Crystal, Symmetry, Case, Theory, Remark, Result
β-Ga2O3, C2/m, "S on O's site, charge +1, spin 1/2, on the O site with 3 Ga at a mean 1.91 Å, about C1 symmetry, nucleus: O with 3 Ga at 1.85 to 1.92 Å, 3.24 Å from the atom with the most spin", r²SCAN on HSE06 geometries, this charge is never the stable one; in a test radical the isotropic part was over 25% off the all-electron value, ¹⁷O A_iso -11.4 MHz; anisotropic part b of the ¹⁷O hyperfine interaction (A∥ = a_iso + 2b) -5.34 MHz
monoclinic zirconium oxide, -, "fluorine–aluminum complex (F_{O}–Al_{Zr}), charge +1, spin 1/2, on the O site with 3 Zr at a mean 2.09 Å, about C1 symmetry, nucleus: O with 1 Al at 1.98 Å and 3 Zr at 2.15 to 2.34 Å, 2.68 Å from the atom with the most spin", r²SCAN on HSE06 geometries, "a lower, rearranged state exists; in a test radical the isotropic part was over 25% off the all-electron value", ¹⁷O A_iso -3.75 MHz; anisotropic part b of the ¹⁷O hyperfine interaction (A∥ = a_iso + 2b) -5.17 MHz
θ-aluminium oxide, C2/m, "vacancy–gallium complex (V_{O}–Ga_{Al}), charge +1, spin 1/2, on the Al site with 4 O at a mean 1.77 Å and the O site with 3 Al at a mean 1.83 Å, about Cs symmetry, nucleus: O with 3 Al at 1.77 to 1.89 Å, 3.39 Å from the atom with the most spin, mean of 2 alike", PBEsol on HSE06 geometries, this charge is never the stable one, ¹⁷O A_iso -6.15 MHz; anisotropic part b of the ¹⁷O hyperfine interaction (A∥ = a_iso + 2b) -1.79 MHz; ¹⁷O CQ 3.36 MHz; Voronoi spin population of the atom 0.015 electrons
HfO2, Pca21, "Ti on Hf's site next to Zr on Hf's site, charge -1, spin 1/2, about C1 symmetry, nucleus: O with 1 Ti at 2.03 Å, 1 Hf at 2.11 Å and 1 Zr at 2.11 Å, 2.03 Å from the atom with the most spin", r²SCAN on HSE06 geometries, the electron may be partly the host's own; in a test radical the isotropic part was over 25% off the all-electron value, ¹⁷O A_iso 3.36 MHz; anisotropic part b of the ¹⁷O hyperfine interaction (A∥ = a_iso + 2b) -1.34 MHz